Computed values

Q: What does PBEsol give for triclinic In₂Ga₄ScAlSe₁₂ in P1 (+1.5% (010) biaxial strain, out-of-plane dimension fixed)?
A: The electron effective mass m* is 0.18 m_e.